Relaxed structures from a DFT study of ClF3 adsorbed on Si(111), with one CH3 on each top Si atom

They can include metastable forms and reference structures, such as a clean host or a free molecule. Learned potentials proposed many of the starting structures, and made any amorphous part.

A slab (C9ClF3H36Si54), relaxed in r2SCAN+rVV10 with the first 27 atoms held:
103
Lattice="11.531 0 0 -5.7655 9.9862 0 0 0 32" pbc="T T F"
H 1.919 1.111 5
H 5.762 1.111 5
H 9.606 1.111 5
H -0.003 4.44 5
H 3.841 4.44 5
H 7.684 4.44 5
H -1.925 7.769 5
H 1.919 7.769 5
H 5.762 7.769 5
Si 1.922 1.11 6.495
Si 5.766 1.11 6.495
Si 9.609 1.11 6.495
Si 0 4.438 6.495
Si 3.844 4.438 6.495
Si 7.687 4.438 6.495
Si -1.922 7.767 6.495
Si 1.922 7.767 6.495
Si 5.766 7.767 6.495
Si 0 0 7.28
Si 3.844 0 7.28
Si 7.687 0 7.28
Si -1.922 3.329 7.28
Si 1.922 3.329 7.28
Si 5.766 3.329 7.28
Si -3.844 6.657 7.28
Si 0 6.657 7.28
Si 3.844 6.657 7.28
Si -1.918 3.326 9.628
Si 1.926 3.327 9.627
Si 5.77 3.326 9.628
Si -3.84 6.655 9.627
Si 0.004 6.66 9.624
Si 3.849 6.655 9.627
Si -5.762 9.983 9.629
Si -1.919 9.983 9.628
Si 1.927 9.982 9.628
Si -0.001 2.22 10.425
Si 3.843 2.218 10.423
Si 7.686 2.217 10.424
Si 5.766 5.548 10.425
Si -1.92 5.551 10.417
Si 1.918 5.552 10.415
Si -3.845 8.876 10.428
Si -0.002 8.88 10.43
Si 3.844 8.876 10.428
Si 0.009 2.214 12.772
Si 3.853 2.212 12.768
Si 7.695 2.213 12.768
Si -1.912 5.543 12.758
Si 1.928 5.544 12.756
Si 5.775 5.536 12.769
Si -3.839 8.869 12.777
Si 0.007 8.877 12.778
Si 3.856 8.867 12.776
Si 1.924 1.109 13.579
Si 5.765 1.117 13.594
Si 9.609 1.108 13.576
Si 0.001 4.441 13.571
Si 3.836 4.437 13.562
Si 7.696 4.437 13.567
Si -1.923 7.764 13.579
Si 1.921 7.765 13.576
Si 5.767 7.755 13.588
C 7.736 4.43 15.447
C 3.801 4.466 15.441
C 1.929 1.109 15.477
C 5.75 1.11 15.485
C 9.615 1.11 15.474
C 0.009 4.445 15.468
C -1.921 7.75 15.476
C 1.917 7.771 15.474
C 5.77 7.753 15.484
H 8.387 3.639 15.823
H 2.793 4.32 15.831
H 4.153 5.429 15.814
H 2.507 0.27 15.866
H 6.39 0.319 15.879
H 10.194 0.272 15.865
H 4.741 0.938 15.864
H 0.915 1.024 15.871
H 8.602 1.035 15.873
H 2.368 2.026 15.873
H 10.053 2.03 15.863
H 6.085 2.059 15.913
H 0.602 3.617 15.861
H 4.443 3.71 15.894
H 6.754 4.255 15.888
H -1.002 4.355 15.867
H 0.441 5.369 15.857
H 8.1 5.375 15.851
H -1.307 6.935 15.861
H 2.508 6.948 15.879
H 6.357 6.928 15.892
H -2.928 7.618 15.876
H 0.902 7.676 15.863
H 4.756 7.654 15.877
H -1.522 8.685 15.873
H 2.333 8.703 15.859
H 6.188 8.683 15.875
F 5.767 3.44 17.667
F 7.002 5.748 18.151
Cl 5.321 5.236 18.387
F 3.659 4.712 18.555

A slab (C9ClF3H36Si54), relaxed in r2SCAN+rVV10 with the first 27 atoms held:
103
Lattice="11.531 0 0 -5.7655 9.9862 0 0 0 32" pbc="T T F"
H 1.919 1.111 5
H 5.762 1.111 5
H 9.606 1.111 5
H -0.003 4.44 5
H 3.841 4.44 5
H 7.684 4.44 5
H -1.925 7.769 5
H 1.919 7.769 5
H 5.762 7.769 5
Si 1.922 1.11 6.495
Si 5.766 1.11 6.495
Si 9.609 1.11 6.495
Si 0 4.438 6.495
Si 3.844 4.438 6.495
Si 7.687 4.438 6.495
Si -1.922 7.767 6.495
Si 1.922 7.767 6.495
Si 5.766 7.767 6.495
Si 0 0 7.28
Si 3.844 0 7.28
Si 7.687 0 7.28
Si -1.922 3.329 7.28
Si 1.922 3.329 7.28
Si 5.766 3.329 7.28
Si -3.844 6.657 7.28
Si 0 6.657 7.28
Si 3.844 6.657 7.28
Si 0.003 0 9.626
Si -1.919 3.329 9.628
Si 1.925 3.329 9.628
Si 5.769 3.328 9.628
Si -3.84 6.657 9.627
Si 0.004 6.656 9.628
Si 3.846 6.656 9.628
Si -1.92 9.984 9.626
Si 1.924 9.985 9.628
Si -0.001 2.221 10.421
Si 3.842 2.219 10.42
Si 7.687 2.221 10.423
Si 1.921 5.549 10.428
Si 5.765 5.55 10.422
Si -1.923 5.55 10.424
Si -3.846 8.878 10.423
Si -0.002 8.878 10.421
Si 3.844 8.879 10.42
Si 0.008 2.223 12.767
Si 3.85 2.218 12.765
Si 7.694 2.218 12.77
Si -1.911 5.547 12.77
Si 1.929 5.547 12.776
Si 5.773 5.546 12.768
Si -3.838 8.873 12.769
Si 0.006 8.872 12.767
Si 3.848 8.875 12.765
Si 1.921 1.112 13.569
Si 5.765 1.108 13.569
Si 9.612 1.112 13.568
Si 0.001 4.442 13.583
Si 3.845 4.437 13.573
Si 7.69 4.442 13.571
Si -1.922 7.769 13.576
Si 1.922 7.772 13.574
Si 5.762 7.768 13.572
C 1.922 1.118 15.467
C 5.769 1.107 15.468
C 9.614 1.113 15.467
C -0.015 4.435 15.472
C 3.873 4.428 15.465
C 7.692 4.443 15.47
C -1.928 7.78 15.469
C 1.93 7.791 15.463
C 5.762 7.767 15.471
H 4.477 3.602 15.845
H 2.345 8.727 15.842
H 2.529 0.303 15.863
H 6.357 0.275 15.859
H 10.205 0.285 15.861
H 0.91 1.003 15.859
H 4.756 1.014 15.863
H 8.601 1.013 15.86
H 6.195 2.033 15.86
H 10.035 2.041 15.857
H 2.323 2.056 15.856
H 0.607 3.632 15.872
H 8.281 3.612 15.862
H -1.027 4.295 15.854
H 2.869 4.333 15.884
H 6.679 4.352 15.864
H 0.364 5.366 15.895
H 4.285 5.355 15.864
H 8.123 5.366 15.862
H -1.31 6.986 15.889
H 2.521 6.971 15.873
H 6.377 6.955 15.862
H 4.754 7.64 15.867
H -2.941 7.658 15.858
H 0.924 7.681 15.872
H -1.538 8.723 15.855
H 6.162 8.703 15.863
F 2.169 5.461 17.66
F -0.084 6.686 17.886
Cl 1.456 6.832 18.777
F 2.989 6.929 19.566

A slab (C9ClF3H36Si54), relaxed in r2SCAN+rVV10 with the first 27 atoms held:
103
Lattice="11.531 0 0 -5.7655 9.9862 0 0 0 32" pbc="T T F"
H 1.919 1.111 5
H 5.762 1.111 5
H 9.606 1.111 5
H -0.003 4.44 5
H 3.841 4.44 5
H 7.684 4.44 5
H -1.925 7.769 5
H 1.919 7.769 5
H 5.762 7.769 5
Si 1.922 1.11 6.495
Si 5.766 1.11 6.495
Si 9.609 1.11 6.495
Si 0 4.438 6.495
Si 3.844 4.438 6.495
Si 7.687 4.438 6.495
Si -1.922 7.767 6.495
Si 1.922 7.767 6.495
Si 5.766 7.767 6.495
Si 0 0 7.28
Si 3.844 0 7.28
Si 7.687 0 7.28
Si -1.922 3.329 7.28
Si 1.922 3.329 7.28
Si 5.766 3.329 7.28
Si -3.844 6.657 7.28
Si 0 6.657 7.28
Si 3.844 6.657 7.28
Si 0.001 0 9.628
Si 3.846 0 9.627
Si 7.686 0.001 9.627
Si -1.921 3.328 9.629
Si 1.922 3.328 9.629
Si 5.767 3.325 9.628
Si -3.842 6.655 9.628
Si 0 6.656 9.629
Si 3.843 6.656 9.629
Si -0.001 2.219 10.419
Si 3.843 2.219 10.418
Si 7.687 2.22 10.421
Si -1.922 5.546 10.42
Si 1.92 5.547 10.419
Si 5.765 5.547 10.415
Si -3.842 8.877 10.412
Si 0 8.876 10.418
Si 3.842 8.878 10.412
Si 0 2.215 12.769
Si 3.843 2.212 12.768
Si 7.689 2.218 12.771
Si -1.921 5.545 12.77
Si 1.92 5.544 12.768
Si 5.766 5.53 12.762
Si -3.841 8.873 12.758
Si -0.001 8.875 12.767
Si 3.834 8.879 12.76
Si 5.757 7.76 13.523
Si 1.918 1.105 13.565
Si 5.766 1.108 13.563
Si 9.609 1.109 13.569
Si -0.001 4.435 13.566
Si 3.839 4.433 13.562
Si 7.689 4.437 13.571
Si -1.922 7.764 13.562
Si 1.92 7.764 13.562
C 5.765 7.774 15.428
C 1.928 1.103 15.466
C 5.767 1.109 15.466
C 9.611 1.115 15.47
C 0.002 4.437 15.469
C 3.846 4.436 15.465
C 7.682 4.443 15.472
C -1.914 7.766 15.462
C 1.933 7.769 15.465
H 6.409 6.984 15.817
H 4.765 7.647 15.843
H 6.151 8.743 15.755
H 2.534 0.282 15.853
H 6.371 0.288 15.857
H 10.226 0.313 15.88
H 0.923 0.994 15.878
H 4.756 0.996 15.859
H 8.6 0.994 15.863
H 2.343 2.034 15.855
H 6.177 2.041 15.857
H 10.005 2.057 15.856
H 0.594 3.609 15.863
H 4.447 3.614 15.856
H 8.285 3.623 15.868
H -1.011 4.341 15.864
H 2.835 4.329 15.861
H 6.669 4.328 15.862
H 0.424 5.365 15.858
H 4.261 5.367 15.855
H 8.085 5.374 15.874
H 2.536 6.947 15.854
H -1.285 6.964 15.853
H -2.915 7.618 15.868
H 0.924 7.663 15.866
H -1.531 8.71 15.854
H 2.35 8.701 15.851
F -3.883 6.933 18.212
Cl -4.746 8.448 18.191
F -5.586 9.977 18.213
F -4.146 8.783 19.746

A slab (C9ClF3H36Si54), relaxed in r2SCAN+rVV10 with the first 27 atoms held:
103
Lattice="11.531 0 0 -5.7655 9.9862 0 0 0 32" pbc="T T F"
H 1.919 1.111 5
H 5.762 1.111 5
H 9.606 1.111 5
H -0.003 4.44 5
H 3.841 4.44 5
H 7.684 4.44 5
H -1.925 7.769 5
H 1.919 7.769 5
H 5.762 7.769 5
Si 1.922 1.11 6.495
Si 5.766 1.11 6.495
Si 9.609 1.11 6.495
Si 0 4.438 6.495
Si 3.844 4.438 6.495
Si 7.687 4.438 6.495
Si -1.922 7.767 6.495
Si 1.922 7.767 6.495
Si 5.766 7.767 6.495
Si 0 0 7.28
Si 3.844 0 7.28
Si 7.687 0 7.28
Si -1.922 3.329 7.28
Si 1.922 3.329 7.28
Si 5.766 3.329 7.28
Si -3.844 6.657 7.28
Si 0 6.657 7.28
Si 3.844 6.657 7.28
Si 0.001 0.001 9.63
Si 7.686 -0.001 9.629
Si -1.922 3.33 9.63
Si 1.919 3.327 9.627
Si 5.768 3.328 9.626
Si -3.84 6.661 9.63
Si -0.006 6.658 9.628
Si 3.843 6.661 9.626
Si -1.923 9.983 9.63
Si -0.001 2.219 10.419
Si 3.844 2.22 10.404
Si 7.689 2.218 10.414
Si -1.923 5.546 10.426
Si 1.921 5.548 10.399
Si 5.766 5.548 10.401
Si -3.845 8.879 10.425
Si 0.001 8.875 10.419
Si 3.844 8.878 10.417
Si 1.901 5.556 12.746
Si 5.782 5.559 12.748
Si 0.001 2.22 12.771
Si 3.845 2.203 12.754
Si 7.688 2.219 12.762
Si -1.927 5.543 12.781
Si -3.844 8.881 12.78
Si 0.001 8.87 12.771
Si 3.844 8.876 12.767
Si 5.769 1.106 13.548
Si 3.842 4.444 13.467
Si 1.923 1.116 13.568
Si 9.608 1.109 13.557
Si 0.001 4.437 13.565
Si 7.681 4.432 13.566
Si -1.922 7.765 13.566
Si 1.927 7.764 13.56
Si 5.764 7.766 13.561
F 3.836 4.46 15.102
C 5.749 1.122 15.448
C 9.596 1.111 15.463
C 1.946 1.155 15.472
C 7.637 4.428 15.468
C 0.068 4.46 15.463
C 1.949 7.729 15.466
C 5.749 7.701 15.46
C -1.919 7.772 15.472
H 6.42 0.358 15.846
H 4.745 0.927 15.826
H 8.578 0.995 15.839
H 2.391 2.086 15.832
H 6.058 2.095 15.832
H 0.822 3.763 15.832
H 6.61 4.343 15.831
H 0.341 5.452 15.824
H 2.512 6.865 15.827
H 6.471 6.969 15.823
H 4.767 7.397 15.826
H 2.528 0.323 15.873
H 10.2 0.293 15.86
H 0.935 1.083 15.877
H 9.996 2.047 15.856
H 8.207 3.591 15.875
H -0.897 4.195 15.9
H 8.063 5.349 15.871
H -1.33 6.941 15.865
H -2.933 7.679 15.864
H 0.936 7.665 15.867
H 2.415 8.632 15.866
H -1.493 8.7 15.857
H 6 8.67 15.895
F 2.795 3.96 17.817
Cl 4.367 3.507 18.04
F 6.694 2.736 18.323
H 5.897 0.875 18.418
H 7.687 0.978 18.415
C 6.764 1.416 18.794
H 6.764 1.447 19.882

A slab (C9ClF3H36Si54), relaxed in r2SCAN+rVV10 with the first 27 atoms held:
103
Lattice="11.531 0 0 -5.7655 9.9862 0 0 0 32" pbc="T T F"
H 1.919 1.111 5
H 5.762 1.111 5
H 9.606 1.111 5
H -0.003 4.44 5
H 3.841 4.44 5
H 7.684 4.44 5
H -1.925 7.769 5
H 1.919 7.769 5
H 5.762 7.769 5
Si 1.922 1.11 6.495
Si 5.766 1.11 6.495
Si 9.609 1.11 6.495
Si 0 4.438 6.495
Si 3.844 4.438 6.495
Si 7.687 4.438 6.495
Si -1.922 7.767 6.495
Si 1.922 7.767 6.495
Si 5.766 7.767 6.495
Si 0 0 7.28
Si 3.844 0 7.28
Si 7.687 0 7.28
Si -1.922 3.329 7.28
Si 1.922 3.329 7.28
Si 5.766 3.329 7.28
Si -3.844 6.657 7.28
Si 0 6.657 7.28
Si 3.844 6.657 7.28
Si 0 0.001 9.63
Si 7.686 -0.001 9.629
Si -1.922 3.33 9.629
Si 1.919 3.327 9.627
Si 5.768 3.327 9.626
Si -3.841 6.66 9.63
Si -0.005 6.661 9.629
Si 3.843 6.661 9.626
Si -1.922 9.983 9.63
Si -0.002 2.219 10.417
Si 3.844 2.22 10.405
Si 7.689 2.217 10.415
Si -1.922 5.547 10.422
Si 1.921 5.549 10.4
Si 5.765 5.547 10.401
Si -3.845 8.878 10.424
Si 0.001 8.877 10.423
Si 3.844 8.878 10.416
Si 1.899 5.558 12.747
Si 5.781 5.558 12.749
Si -0.002 2.219 12.767
Si 3.846 2.2 12.755
Si 7.69 2.217 12.763
Si -1.925 5.548 12.775
Si -3.844 8.879 12.778
Si 0.001 8.875 12.776
Si 3.844 8.877 12.766
Si 3.839 4.442 13.463
Si 1.919 1.114 13.562
Si 5.771 1.11 13.56
Si 9.61 1.108 13.561
Si -0.002 4.435 13.561
Si 7.686 4.433 13.557
Si -1.922 7.767 13.568
Si 1.927 7.767 13.562
Si 5.763 7.766 13.56
F 3.826 4.453 15.107
C 9.611 1.107 15.462
C 1.939 1.151 15.465
C 5.743 1.15 15.46
C 7.652 4.431 15.457
C 0.06 4.458 15.46
C 1.949 7.732 15.465
C 5.749 7.696 15.459
C -1.921 7.771 15.473
H 4.739 0.944 15.836
H 2.369 2.09 15.821
H 6.042 2.133 15.828
H 0.802 3.746 15.827
H 6.626 4.337 15.82
H 0.346 5.446 15.822
H 2.524 6.875 15.823
H 6.458 6.951 15.82
H 4.759 7.414 15.823
H 2.534 0.331 15.87
H 10.221 0.291 15.853
H 6.421 0.41 15.888
H 8.602 0.989 15.86
H 0.929 1.067 15.871
H 10.01 2.042 15.858
H 8.227 3.598 15.864
H -0.907 4.204 15.899
H 8.07 5.353 15.864
H -1.34 6.936 15.867
H -2.936 7.687 15.865
H 0.938 7.654 15.868
H 2.402 8.639 15.869
H -1.487 8.694 15.861
H 6.016 8.658 15.9
H 4.292 3.172 17.291
H 4.772 4.876 17.54
C 4.219 4.033 17.951
H 3.179 4.3 18.132
F 8.575 2.535 18.251
Cl 7.05 2.99 18.715
F 4.793 3.689 19.189

A slab (C9ClF3H36Si54), relaxed in r2SCAN+rVV10 with the first 27 atoms held:
103
Lattice="11.531 0 0 -5.7655 9.9862 0 0 0 32" pbc="T T F"
H 1.919 1.111 5
H 5.762 1.111 5
H 9.606 1.111 5
H -0.003 4.44 5
H 3.841 4.44 5
H 7.684 4.44 5
H -1.925 7.769 5
H 1.919 7.769 5
H 5.762 7.769 5
Si 1.922 1.11 6.495
Si 5.766 1.11 6.495
Si 9.609 1.11 6.495
Si 0 4.438 6.495
Si 3.844 4.438 6.495
Si 7.687 4.438 6.495
Si -1.922 7.767 6.495
Si 1.922 7.767 6.495
Si 5.766 7.767 6.495
Si 0 0 7.28
Si 3.844 0 7.28
Si 7.687 0 7.28
Si -1.922 3.329 7.28
Si 1.922 3.329 7.28
Si 5.766 3.329 7.28
Si -3.844 6.657 7.28
Si 0 6.657 7.28
Si 3.844 6.657 7.28
Si 0.001 0 9.63
Si -1.923 3.328 9.63
Si 1.918 3.328 9.627
Si 5.769 3.326 9.627
Si -3.837 6.662 9.629
Si -0.006 6.661 9.629
Si 3.844 6.662 9.626
Si -1.922 9.982 9.631
Si 1.921 9.985 9.63
Si -0.001 2.218 10.418
Si 3.843 2.22 10.404
Si 7.689 2.216 10.418
Si -1.921 5.544 10.423
Si 1.921 5.55 10.398
Si 5.768 5.549 10.396
Si -3.844 8.878 10.426
Si 0.001 8.878 10.426
Si 3.845 8.879 10.418
Si 1.897 5.561 12.746
Si 5.791 5.563 12.743
Si 0.001 2.217 12.768
Si 3.845 2.196 12.755
Si 7.687 2.216 12.769
Si -1.923 5.545 12.776
Si -3.84 8.877 12.78
Si -0.001 8.873 12.779
Si 3.845 8.876 12.768
Si 3.846 4.446 13.432
Si 1.92 1.11 13.569
Si 5.768 1.109 13.567
Si 9.611 1.108 13.56
Si 0.001 4.433 13.562
Si 7.688 4.431 13.564
Si -1.921 7.762 13.573
Si 1.926 7.769 13.566
Si 5.765 7.768 13.564
F 3.858 4.483 15.091
C 1.941 1.141 15.471
C 9.616 1.109 15.464
C 5.709 1.154 15.464
C 7.651 4.429 15.467
C 0.072 4.455 15.46
C -1.918 7.748 15.473
C 1.943 7.74 15.469
C 5.751 7.696 15.462
H 4.723 0.86 15.825
H 2.387 2.071 15.833
H 5.909 2.163 15.83
H 0.809 3.738 15.826
H 6.625 4.357 15.834
H 0.366 5.44 15.824
H 2.515 6.886 15.839
H 6.46 6.95 15.823
H 4.763 7.413 15.83
H 2.521 0.311 15.878
H 10.225 0.291 15.853
H 6.439 0.473 15.907
H 8.605 0.993 15.858
H 0.929 1.073 15.874
H 10.022 2.045 15.852
H 8.214 3.584 15.866
H -0.897 4.209 15.9
H 8.089 5.344 15.869
H -1.34 6.905 15.855
H -2.931 7.665 15.869
H 0.931 7.67 15.87
H 2.398 8.649 15.867
H -1.484 8.661 15.881
H 6.024 8.657 15.901
Cl 3.769 4.275 17.512
F -1.955 9.705 18.067
H 4.669 1.514 18.44
H 2.883 1.476 18.456
C 3.79 0.942 18.737
F 3.709 4.077 19.151
H 3.803 0.749 19.81

A slab (C9ClF3H36Si54, net moment 1 μB), relaxed in r2SCAN+rVV10 with the first 27 atoms held:
103
Lattice="11.531 0 0 -5.7655 9.9862 0 0 0 32" pbc="T T F"
H 1.919 1.111 5
H 5.762 1.111 5
H 9.606 1.111 5
H -0.003 4.44 5
H 3.841 4.44 5
H 7.684 4.44 5
H -1.925 7.769 5
H 1.919 7.769 5
H 5.762 7.769 5
Si 1.922 1.11 6.495
Si 5.766 1.11 6.495
Si 9.609 1.11 6.495
Si 0 4.438 6.495
Si 3.844 4.438 6.495
Si 7.687 4.438 6.495
Si -1.922 7.767 6.495
Si 1.922 7.767 6.495
Si 5.766 7.767 6.495
Si 0 0 7.28
Si 3.844 0 7.28
Si 7.687 0 7.28
Si -1.922 3.329 7.28
Si 1.922 3.329 7.28
Si 5.766 3.329 7.28
Si -3.844 6.657 7.28
Si 0 6.657 7.28
Si 3.844 6.657 7.28
Si -1.919 3.324 9.628
Si 1.926 3.327 9.628
Si 5.77 3.327 9.628
Si -3.841 6.655 9.627
Si 0.004 6.66 9.621
Si 3.852 6.654 9.627
Si -5.761 9.983 9.63
Si -1.919 9.984 9.627
Si 1.925 9.981 9.627
Si -0.002 2.221 10.431
Si 3.841 2.22 10.429
Si 7.683 2.216 10.428
Si 5.765 5.549 10.438
Si -1.921 5.552 10.418
Si 1.915 5.555 10.417
Si -3.846 8.878 10.431
Si -0.006 8.879 10.433
Si 3.84 8.877 10.43
Si 0.011 2.214 12.777
Si 3.858 2.214 12.772
Si 7.696 2.212 12.769
Si -1.91 5.541 12.756
Si 1.933 5.544 12.754
Si 5.78 5.535 12.783
Si -3.836 8.868 12.777
Si 0.006 8.875 12.78
Si 3.856 8.867 12.775
Si 1.923 1.113 13.592
Si 5.76 1.117 13.608
Si 9.603 1.111 13.588
Si -0.001 4.447 13.582
Si 3.829 4.442 13.582
Si 7.696 4.436 13.587
Si -1.93 7.761 13.596
Si 1.915 7.767 13.589
Si 5.762 7.764 13.599
C 7.793 4.398 15.449
C 3.766 4.494 15.448
C 1.93 1.112 15.487
C 5.73 1.093 15.491
C 9.61 1.113 15.484
C 0.021 4.457 15.476
C -1.931 7.731 15.488
C 1.905 7.786 15.484
C 5.767 7.795 15.483
H 4.726 0.858 15.85
H 8.523 3.652 15.77
H 2.762 4.292 15.825
H 4.045 5.487 15.804
H 2.474 0.251 15.877
H 6.406 0.332 15.885
H 10.155 0.253 15.876
H 0.914 1.066 15.884
H 8.595 1.084 15.884
H 2.407 2.011 15.882
H 10.085 2.015 15.871
H 5.997 2.054 15.944
H 0.597 3.616 15.866
H 4.459 3.809 15.946
H 6.85 4.131 15.937
H -0.987 4.396 15.886
H 0.482 5.369 15.858
H 8.089 5.357 15.875
H -1.299 6.925 15.864
H 2.486 6.965 15.905
H 6.376 7 15.918
H -2.931 7.569 15.895
H 0.888 7.706 15.869
H 4.759 7.674 15.883
H -1.548 8.668 15.895
H 2.327 8.719 15.861
H 6.16 8.744 15.852
F 5.787 3.452 17.441
F 7.148 6.082 17.848
Cl 5.431 5.532 18.166
F 3.737 5.085 18.42

A slab (C9ClF3H36Si54, net moment 1 μB), relaxed in r2SCAN+rVV10 with the first 27 atoms held:
103
Lattice="11.531 0 0 -5.7655 9.9862 0 0 0 32" pbc="T T F"
H 1.919 1.111 5
H 5.762 1.111 5
H 9.606 1.111 5
H -0.003 4.44 5
H 3.841 4.44 5
H 7.684 4.44 5
H -1.925 7.769 5
H 1.919 7.769 5
H 5.762 7.769 5
Si 1.922 1.11 6.495
Si 5.766 1.11 6.495
Si 9.609 1.11 6.495
Si 0 4.438 6.495
Si 3.844 4.438 6.495
Si 7.687 4.438 6.495
Si -1.922 7.767 6.495
Si 1.922 7.767 6.495
Si 5.766 7.767 6.495
Si 0 0 7.28
Si 3.844 0 7.28
Si 7.687 0 7.28
Si -1.922 3.329 7.28
Si 1.922 3.329 7.28
Si 5.766 3.329 7.28
Si -3.844 6.657 7.28
Si 0 6.657 7.28
Si 3.844 6.657 7.28
Si 0 0.001 9.624
Si -1.918 3.329 9.628
Si 1.927 3.329 9.629
Si 5.77 3.325 9.627
Si -3.836 6.657 9.625
Si 0.01 6.652 9.629
Si 3.846 6.653 9.629
Si -1.92 9.98 9.624
Si 1.924 9.983 9.627
Si -0.003 2.224 10.428
Si 3.841 2.215 10.421
Si 7.685 2.221 10.428
Si 1.921 5.547 10.447
Si -1.922 5.552 10.43
Si 5.767 5.551 10.421
Si -3.854 8.881 10.423
Si -0.005 8.876 10.425
Si 3.84 8.878 10.425
Si 0.011 2.227 12.772
Si 3.858 2.208 12.762
Si 7.698 2.214 12.774
Si -1.902 5.546 12.774
Si 1.94 5.54 12.798
Si 5.781 5.541 12.761
Si -3.842 8.873 12.765
Si 0.011 8.861 12.766
Si 3.846 8.867 12.767
Si 1.916 1.117 13.582
Si 5.764 1.101 13.583
Si 9.61 1.11 13.582
Si -0.004 4.448 13.62
Si 3.857 4.428 13.587
Si 7.691 4.445 13.585
Si -1.935 7.776 13.584
Si 1.916 7.772 13.607
Si 5.754 7.766 13.584
C 1.912 1.132 15.476
C 5.777 1.087 15.478
C 9.611 1.105 15.477
C -0.042 4.426 15.497
C 3.956 4.372 15.46
C 7.701 4.443 15.48
C -1.98 7.814 15.463
C 1.915 7.807 15.482
C 5.741 7.751 15.477
H 4.544 3.515 15.791
H -2.998 7.676 15.831
H -1.622 8.774 15.839
H 6.331 0.228 15.86
H 2.521 0.322 15.88
H 10.195 0.27 15.868
H 0.9 1.015 15.864
H 4.764 1.032 15.88
H 8.598 1.009 15.871
H 6.239 1.992 15.875
H 10.041 2.027 15.871
H 2.305 2.075 15.861
H 0.61 3.65 15.901
H 8.279 3.601 15.864
H -1.054 4.244 15.86
H 2.972 4.327 15.938
H 6.69 4.368 15.881
H 4.415 5.275 15.865
H 0.297 5.362 15.949
H 8.155 5.355 15.872
H 6.369 6.949 15.868
H 2.44 6.953 15.921
H -1.345 7.058 15.93
H 4.732 7.599 15.866
H 0.902 7.748 15.889
H 2.375 8.723 15.858
H 6.12 8.691 15.88
F 2.21 5.427 17.348
F -0.245 6.799 17.634
Cl 1.307 6.908 18.659
F 2.785 7.019 19.566
